- InAlAsSb (P3m1): PBE+D3(BJ) bulk modulus 53 GPa
- trihafnium tetranitride (I-43d): LDA bulk modulus 130 GPa [experimental value: Hf3N4 (cubic (c-Hf3N4), I-43d): bulk modulus = 227 GPa]
- Ru2Ni (P-62m): PET-OMat-S (machine-learned potential) bulk modulus 258 GPa
- W3Ta (P2/m): PET-OMAD-S (machine-learned potential) bulk modulus 264 GPa